Computed values

At the MS-B86bl level, neutral V_{O} in NbSrO3 (No. 167) (40-atom supercell) shows a density of states within about 0.4 eV of the Fermi level of 0.304 states/eV per atom.
According to HSE12s+SOC, the (10-11) surface of HfZr2 (P6/mmm) (10.0 Å film) has a computed band gap of 0.00 eV. Experimentally, bulk HfZr2 (phase not stated) has a band gap of 0 eV (a metal, no gap).
At the r2SCAN+rVV10 level, a free-standing 2D crystal of MnPbBr4 (No. 10) (layer number N = 1) shows a computed band gap of 3.15 eV.
According to HSE06 hybrid DFT, a (10-10)-oriented Ni3MnMg2 surface (No. 194) (12.7 Å thin film) has a density of states within about 0.2 eV of the Fermi level of 0.297 states/eV per atom, a spin polarisation near the Fermi level of -11.28 % and a largest spin moment on one atom of 3.897 μB.
At the r2SCAN meta-GGA level, neutral Zr_{Sb} in ZrSc3Sb2 (No. 115) (vs. pure elements, 24 atoms/cell) shows a formation energy of 4.20 eV.
At the rVV10 level, Te substituting for I (site 3 of 3) in W2O3I4 (P-1) (1 in 16) shows a substitution energy of 1.17 eV.
At the AM05 level, W_{Mg} (3-fold site) in hexagonal Mg3BN3 (sublattice concentration 1/24) (remark: doubtful: it includes the strain energy of another functional's geometry) shows a substitution energy of 4.35 eV.
According to HSE03, a (101)-oriented Al5Sc4Ba surface (No. 123) (13.6 Å thin film) has a computed band gap of 0.00 eV.